Calculated properties

HfO2 in the tetragonal P42/nmc phase with 12.5% indium and 12.5% tantalum substitution on the cation sublattice, fully relaxed Hf24In4Ta4O64 supercell, one special quasi-random structure
functional: r2SCAN+rVV10
remark: not checked against measurements; the tetragonal cell is distorted, and is tetragonal only on average
average ion-clamped dielectric constant ε_∞: 4.78

Sm-doped tetragonal (P42/nmc) HfO2 with Sm on 6.25% of cation sites and compensating vacancies on 1.56% of O sites, fully relaxed Hf30Sm2O63 supercell, one special quasi-random structure
functional: r2SCAN+rVV10
remark: not checked against measurements; the tetragonal cell is distorted, and is tetragonal only on average
average ion-clamped dielectric constant ε_∞: 4.73